compound; symmetry; system; method; result
Sc4RuCo; P4/mmm; +1% biaxial strain in the (001) plane; SevenNet-0 (machine-learned potential); "strain energy Es 1.336 meV per atom; half-trace of the in-plane stress tensor (compression negative) 1.098 GPa"
As2Co2Ti; P-3m1; +0.5% uniaxial strain along [1-100]; DFT-PBEsol; "D(E) averaged from about 0.2 eV below to about 0.2 eV above EF 0.813 states/eV per atom; strain energy Es 0.136 meV per atom; uniaxial stress σ (positive in tension) 0.707 GPa"